DFT results

Compound; Space group; Theory; Energy of formation [eV/atom]; observed
lanthanum indium aluminum oxide La₂InAlO₆; P2₁/c; r²SCAN; -3.17; -
Rh5In6; Immm; r²SCAN; -0.51; -
iron cobalt aluminum silicide FeCoAlSi; F-43m; r²SCAN; -0.40; -
CrIr; P-6m2; revTPSS; -0.11; -
gallium titanium oxide Ga₂Ti₂O₇; P2₁/c; HSE06; -2.56; -
Cr₃Si₂O₈; Cmce; HSE06; -2.45; -
CoAlO3; Pna21; r²SCAN; -2.23; -
Sc₂Hf₅Tl₂Al₂C₄; P-3m1; r2SCAN+rVV10; -0.72; -
β-Nb₂C; P-31m; r²SCAN; -0.57; Nb2C (cph metal sublattice): formation enthalpy -195 kJ/mol (298 K)
gallium selenide Ga₂Se₅; C2/m; r2SCAN+rVV10; -0.46; -
sodium indium oxide Na₅InO₄; Pmmn; r2SCANh; -1.55; -
lithium magnesium fluoride Li₂MgF₄; Fd-3m; r2SCAN+rVV10; -3.40; -
Zr4BN; Imma; GGA-PBEsol; -0.88; -
Sc-Pd-Cu compound Sc₂PdCu; Fm-3m; r2SCAN+rVV10; -0.58; -
Be₅Sb₂Te₄; C222₁; r2SCAN+rVV10; -0.29; -
TlCu12In6Al5S24; P1; r2SCANh; -0.77; -
Hf₄O₇(TeO₃); P2₁; r²SCAN; -3.19; -
manganese cobalt antimonide Mn₄CoSb₄; C2/m; r²SCAN; -0.14; -
ZnSnF4; C2/c; r²SCAN; -2.48; -
silver mercury tin sulfide Ag₂HgSnS₄; I-4; r2SCAN+rVV10; -0.29; -
CsLa₂PS₂; P6₃/mmc; r2SCAN+rVV10; -2.07; -
PdSbO₄; P2₁2₁2; r²SCAN; -1.01; -
hafnium niobium nitride HfNbN₂; R-3m; GGA-PBEsol; -1.55; -
Na4O(SO4); P21; r2SCAN+rVV10; -1.80; -